DFT results

When an adsorbed NH2 layer on ZrAl3(110) (D0₂₃ structure, Al-terminated) (1.47 nm² surface supercell) is calculated with RPBE//rev-vdW-DF2 (remark: not checked against measurements; the surface itself rearranges; may be far too high, as forms that rebuild the surface were set aside), the E_f per adsorbate at 12.2 nm⁻² (average, referenced to NH3(g) and H2(g)) is -0.16 eV, the E_f per adsorbate at 14.3 nm⁻² (average, referenced to NH3(g) and H2(g)) is -0.02 eV and the E_f per adsorbate at 16.3 nm⁻² (average, referenced to NH3(g) and H2(g)) is 0.29 eV.
We ran rev-vdW-DF2 on adsorbed CH3N(CH3)CH2CHNCH on Al-terminated NiAl(100) and found that its net QTAIM charge on the adsorbate is -2.64 e, its ΔΦ (after minus before adsorption) at one adsorbate per 1.0 nm² is -0.93 eV and its wavenumber of the stiffest harmonic adsorbate mode is 3025 cm-1.
When Sb-substituted InGaZnO4 (R3m, 25% of the Ga sublattice, 3.1×10²¹ cm⁻³) (host crystal with unmixed Ga and Zn layers at its undoped r2SCAN lattice constants, regularly spaced neutral dopants on sites with mirror symmetry only, without spin-orbit effects) is calculated with LAK on r²SCAN geometries (remark: not checked against measurements; other states lie between the host-like edges), the computed doping-induced band gap change between the host-like band edges is 0.940 eV.
When interstitial B in TaN (P-62m) (B takes a site of N and pushes that atom out, under 1 bar each of B2H6 and H2, if no compound forms) is calculated with PBEsol on rescaled r²SCAN geometries (remark: not checked against measurements), the base-10 logarithm of the solid solubility of boron at 100 °C in atoms per matrix atom is -37.6, the base-10 logarithm of the solid solubility of boron at 400 °C in atoms per matrix atom is -18.4 and the base-10 logarithm of the solid solubility of boron at 800 °C in atoms per matrix atom is -9.4.